Calculated properties

(0001)-oriented β-Si3N4 with surface concentrations of 6.0 × 10¹⁴ NH2/cm² and 6.0 × 10¹⁴ NH/cm², N atom (in a molecule with no bond to the surface; bonded to N and C) of intact adsorbed benzotriazole, θ = 0.67 nm⁻² / r2SCAN ΔSCF on r2SCAN+rVV10 geometries (remark: its lab check passed, but had no case like this) / initial-state contribution to the N 1s core-level shift relative to the substrate peak: 2.37 eV